Simulation summary

When a polar o-phase (Pca21) ZrO<sub>2</sub> (100) film with 6 layers of metal ions and vacuum on both sides (polar axis ∥ c, surface O-to-F exchange (2 F per O) at a coverage of 2 exchanged O per 26 Å² on each face) is calculated with one-shot HSE06 on r²SCAN+rVV10 orbitals and geometries (remark: this method missed its lab check; the k-mesh can miss a band edge), the ionization energy (IE) from the bulk VBM to the mean vacuum level of the two faces is 10.12 eV.